Calculated properties

[RPBE//rev-vdW-DF2] splitting of surface-bound SiHI2 into surface-bound SiHI and one iodine adatom on the molybdenum/silicon-terminated (110) face of tetragonal MoSi2: activation energy (E_a) relative to the adsorbed reactant state = 0.23 eV
[r²SCAN+rVV10//rev-vdW-DF2] the reaction cyclo[C(CH3)(NCH3)N(CH3)SiH]* → cyclo[C(CH3)(NCH3)N(CH3)Si]* + H* on Ir(111) (remark: the same calculation in rev-vdW-DF2 missed its lab check; a bond is so stretched that an adsorbate may be little more than its pieces): activation energy (E_a) relative to the adsorbed reactant state = 0.41 eV
[optB88-vdW//rev-vdW-DF2] loss of one H atom from adsorbed SiHBr to the surface, forming SiBr* and H*, on Si-terminated Mo3Si(110) (remark: the same calculation in rev-vdW-DF2 missed its lab check; the top lies below the separated reactants or products): activation energy (E_a) relative to the adsorbed reactant state = 0.19 eV
[optB88-vdW//rev-vdW-DF2] loss of one H atom from adsorbed HCOOH to the Mo(111) surface, leaving HCOO* and H* (remark: the same calculation in rev-vdW-DF2 missed its lab check): activation energy (E_a) relative to the adsorbed reactant state = 0.60 eV, E_a,app (from the gas-phase reactant) = -1.17 eV
[optB88-vdW//rev-vdW-DF2] CH3C(CH3)O(ads) → CH3C(CH2)O(ads) + H(ads) on TiN(100) with mixed N/Ti termination (remark: the same calculation in rev-vdW-DF2 missed its lab check): activation energy (E_a) relative to the adsorbed reactant state = 1.09 eV, E_a,app (from the gas-phase reactant) = -0.06 eV
[optB88-vdW//rev-vdW-DF2] the reaction Al(CH3CH(CH2)CH3)F* → AlF* + CH3CH(CH2)CH3* on Al/Ir-terminated IrAl(110) (remark: the same calculation in rev-vdW-DF2 missed its lab check): activation energy (E_a) relative to the adsorbed reactant state = 0.80 eV
[rev-vdW-DF2] SiH3OH(a) → SiH3(a) + OH(a) on the tungsten (110) surface (remark: this method missed its lab check; it probably has a faster way to split): activation energy (E_a) relative to the adsorbed reactant state = 0.54 eV, E_a,app (from the gas-phase reactant) = -2.29 eV
[r²SCAN+rVV10//rev-vdW-DF2] CHCCHCCHCO(a) → CHCCHCCH(a) + CO(a) on the ruthenium (0001) surface (remark: the same calculation in rev-vdW-DF2 missed its lab check): activation energy (E_a) relative to the adsorbed reactant state = 1.10 eV
[rev-vdW-DF2] reaction Rh(cod)* → Rh(cyclo[CH2CH2CHCHCH2CHCHCH])* + H* on Rh(211), cod: 1,5-cyclooctadiene (remark: this method missed its lab check): activation energy (E_a) relative to the adsorbed reactant state = 0.53 eV
[optB88-vdW//rev-vdW-DF2] the reaction CHCCHC* → CCHCC* + H* on Co(0001) (remark: the same calculation in rev-vdW-DF2 missed its lab check): activation energy (E_a) relative to the adsorbed reactant state = 1.19 eV
[rev-vdW-DF2] reaction Ru(CH3C(O)CC(CH3)O)(acac)(CO)2* → Ru(acac)(CO)2* + CH3C(O)CC(CH3)O* on Al-terminated RuAl(100), acac: acetylacetonate (remark: this method missed its lab check; a bond is so stretched that an adsorbate may be little more than its pieces; the barrier may be too low, as DFT didn't follow the whole path): activation energy (E_a) relative to the adsorbed reactant state = 0.48 eV
[rev-vdW-DF2] CCCCC* decomposition to CCC* + C2* on an Si-terminated MnP-type RhSi(011) slab with axes labelled so that b < a < c (remark: this method missed its lab check; a much lower path may exist): activation energy (E_a) relative to the adsorbed reactant state = 1.77 eV
[optB88-vdW//rev-vdW-DF2] scission of surface-bound CCCC to 2 surface C2 on the silicon-terminated (112) facet of tetragonal WSi2 (remark: the same calculation in rev-vdW-DF2 missed its lab check; the saddle has no imaginary mode on a rigid slab; the surface itself rearranges): activation energy (E_a) relative to the adsorbed reactant state = 1.81 eV
[rev-vdW-DF2] SiHCH2CHCH2(ads) → CH2CHCH2(ads) + SiH(ads) on CoSi2(111) with Si termination (remark: this method missed its lab check): activation energy (E_a) relative to the adsorbed reactant state = 0.82 eV
[RPBE//rev-vdW-DF2] the reaction SiH2OC(CH3)(CHC(CH3)(O))* → SiHOC(CH3)(CHC(CH3)(O))* + H* on Cu(111): activation energy (E_a) relative to the adsorbed reactant state = 0.31 eV
[RPBE//rev-vdW-DF2] the reaction TiCpCl3* → Ti(cyclo[CCHCHCHCH])Cl3* + H* on Al-terminated γ-TiAl(110) (remark: may include the slab's own magnetism): activation energy (E_a) relative to the adsorbed reactant state = 1.73 eV, E_a,app (from the gas-phase reactant) = 1.52 eV
[optB88-vdW//rev-vdW-DF2] the reaction CH2* → CH* + H* on Si-terminated TaSi2(10-12) (remark: the same calculation in rev-vdW-DF2 missed its lab check; the surface itself rearranges): activation energy (E_a) relative to the adsorbed reactant state = 0.58 eV
[RPBE//rev-vdW-DF2] CH3N(CH2)CH2CHN(CH3)CH3(ads) → CH3N(CH2)CH2CHN(CH2)CH3(ads) + H(ads) on CoSi(100) with mixed Co/Si termination: activation energy (E_a) relative to the adsorbed reactant state = 0.75 eV
[r²SCAN+rVV10//rev-vdW-DF2] formation of Al(CH3CH(CH2)CH3)* and acac* from Al(CH3CH(CH2)CH3)(acac)* on the Al/Ni-terminated (110) facet of NiAl, acac: acetylacetonate (remark: the same calculation in rev-vdW-DF2 missed its lab check; DFT didn't follow the whole path): activation energy (E_a) relative to the adsorbed reactant state = 1.11 eV